Simulation summary

At the the study of doping limits (r2SCAN+rVV10, against HSE06's band edges) level, Rb4PbSnGe2 [I-4] shows a p-type dopability limit above the valence band edge of -0.52 eV and an E_CBM − E_pin for n-type doping of -0.19 eV.
At the r2SCAN+rVV10 level, YSc2In3Se6 [P63/mcm] shows a density of 5.33 g/cm^3, an energy above the convex hull of competing phases of 37 meV atom⁻¹ and a crystal binding energy relative to isolated atoms of 4.48 eV/atom.
According to r2SCAN+rVV10, P28S5 [Pc] has a shear modulus of 13 GPa and a Young's modulus of elasticity of 34 GPa.
At the r2SCAN+rVV10 level, AcSi2 [I4_1/amd] shows a shear modulus of 41 GPa and a Young's modulus of elasticity of 104 GPa.
At the r²SCAN level, the (112) face of Ti2TcFe [P4/mmm] shows a WF of 3.97 eV.
At the r2SCAN+rVV10 level, La32NTe23 [I-4] shows a magnetization M of 0.00 μB per atom.
At the HSE level, K4NbAlAs4 [I222] shows a calculated direct gap Eg^dir of 1.23 eV and a calculated electronic band gap Eg with SOC included of 1.22 eV.
According to r2SCAN+rVV10, CuHgBeGaTe4 [I-4] has a ΔHf of -0.30 eV/atom.